First-principles data

B3LYP-D4/C-PCM with no outer waters predicts that the uncharged aqueous species [WO2(C6H5O3)(OH)(H2O)] (distorted octahedral, singlet, ligand bound by 1 carbonyl O and 1 phenolic O; ligand, in any protonation state: maltolate) has a O-H bond length of the most positive H of 0.972 Å, a zero-point energy of 384.3 kJ/mol and a coordination number of W of 6.